CoAgCu$_4$ (space group P4mm), point defect $\mathrm{Ag_{Co}}^{0}$, 54-atom cell, from the pure elements / OFR2 (remark: doubtful: it includes the strain energy of another functional's geometry) / defect formation enthalpy ΔH$_f$: 0.09 eV
rhombohedral Al4C3 (space group R-3m), Cl substituting for C (6-fold site), 1 in 21 / DFT (r2SCAN) / substitutional energy: 3.95 eV
ScAg$_3$Zn$_8$ (space group P3m1) / DFT-PBEsol (remark: doubtful) / excess enthalpy over a mechanical mixture of P63/mmc ScZn$_2$ and P63/mmc AgZn$_2$: -15.98 meV per atom
Pd5Si (space group Cmcm), Sb substituting for Si, 1 in 6 / MACE-MPA-0 (machine-learned potential) / substitutional energy: 1.24 eV
O′3-type Na$_3$SbCo$_2$O$_6$(010) slab, 4.5 Å film / DFT-PBEsol / net spin moment: 0.50 μB/atom
Sr$_2$NiCuAs$_2$ (space group P$\bar{6}$m2), point defect $\mathrm{Cu_{As}}^{0}$ (next to 3 Ni), 24-atom cell / HISS (remark: doubtful) / density of states N(E) averaged over approximately E$_F$ ± 0.4 eV: 0.210 states/eV per atom
KCa$_2$O$_6$I (space group R3), point defect $\mathrm{Sr_{K}}$, 1 in 4 / DFT (r2SCAN) / lattice parameter a: 5.804 Å / lattice parameter c: 15.32 Å / mean distance between the dopant and its 3 nearest neighbours: 2.421 Å / relative change in volume per atom: -0.081 %
Pd$_5$Ni(10$\bar{1}$0) slab (space group R32), 4.0 Å film / GAM (remark: doubtful: it includes the strain energy of another functional's geometry) / surface energy per unit area: 1.37 J/m²
Fe$_6$GaGe (space group P$\bar{6}$m2) / MS2 / density of states N(E) averaged over approximately E$_F$ ± 0.4 eV: 0.628 states/eV per atom / spin polarisation near the Fermi level: -19.76 % / maximum spin magnetic moment on a single atom: 2.342 μB
Ca$_2$MgSe$_3$(100) slab (space group Immm), 8.1 Å film / HISS / theoretical band gap E$_g$: 2.65 eV
HfTi$_2$Ga$_2$(100) slab (space group P4/mbm), 3.6 Å film / DFT (r2SCAN) / density of states N(E) averaged over approximately E$_F$ ± 0.2 eV: 1.334 states/eV per atom
BaCrSeO$_6$ (space group C2), point defect $\mathrm{Va_{O}}^{0}$ (site 3 of 3), 27-atom cell, from the pure elements / DFT-PBEsol / defect formation enthalpy ΔH$_f$: 0.87 eV
bismuth oxytelluride (Bi$_2$O$_2$Te) (space group I4/mmm), point defect $\mathrm{As_{Te}}$, 1 in 5 / r2SCAN+rVV10 / substitutional energy: 1.68 eV
LaPdGaAl2 (space group Imm2), (010) surface, 8.7 Å film / DFT-PBEsol / surface energy per unit area: 1.32 J/m²
LiAg$_3$Ru$_2$O$_6$(010) slab (space group C2/m), 13.3 Å film / r2SCAN+rVV10 (remark: doubtful: it includes the strain energy of another functional's geometry) / surface energy per unit area: 1.79 J/m²
Pt$_2$Cu$_3$ (space group P4$_2$/m), point defect $\mathrm{Va_{Cu}}^{0}$ (next to 6 Cu and 6 Pt), 40-atom cell, Cu-rich / DFT (r2SCAN) / defect formation enthalpy ΔH$_f$: 1.48 eV
La$_3$GeN(100) slab (space group P4/mbm), 10.5 Å film / rev-vdW-DF2 / E$_{vac}$ − E$_F$: 2.46 eV
NiAgAl$_2$(110) slab (space group P4/mmm), 6.1 Å film / hybrid DFT (HSE06) (remark: doubtful) / density of states N(E) averaged over approximately E$_F$ ± 0.2 eV: 0.155 states/eV per atom
Ge₂Pd₂U (space group I4/mmm, tetragonal), (100) slab, film 4.1 angstroms in thickness / MACE-MPA-0 (machine-learned potential) (remark: not the ground state) / surface energy per unit area: 1.29 J/m²
stannite Cu$_2$HgSnSe$_4$ (space group I$\bar{4}$2m), point defect $\mathrm{Mo_{Cu}}$, 1 in 8 / DFT-PBEsol / substitutional energy: 2.04 eV
Rb$_2$NaCrF$_6$(110) slab (space group Fm$\bar{3}$m), 11.9 Å film / DFT-PBEsol / theoretical band gap E$_g$: 1.67 eV
Ba$_2$SrAu$_6$(10$\bar{1}$0) slab (space group P6/mmm), 14.3 Å film / DFT (r2SCAN) / mean nearest-neighbour (NN) spacing: 2.956 Å / distance between the top and bottom atomic planes of the slab: 11.93 Å / shortest interatomic distance d$_{min}$: 2.737 Å
ordered Hf$_{0.5}$Zr$_{2.5}$In$_4$ (space group Cmmm) / PET-MAD-S 1.6 (machine-learned potential) / G$_{VRH}$: 46.24 GPa / Young's modulus (Voigt–Reuss–Hill average): 116.5 GPa / highest phonon frequency at q = 0 for the cell used in the calculation: 215.1 1/cm / excess enthalpy over a mechanical mixture of P4/mbm Hf$_3$In$_4$ and P4/mbm Zr$_3$In$_4$: 1.208 meV per atom / ν$_{VRH}$: 0.260 / speed of sound (longitudinal, polycrystalline): 4.270 km/s
ordered In$_{0.8}$Ga$_{0.2}$P(100) slab (space group I$\bar{4}$m2), 8.2 Å film / DFT (r2SCAN) / valence band maximum below the vacuum level: 5.42 eV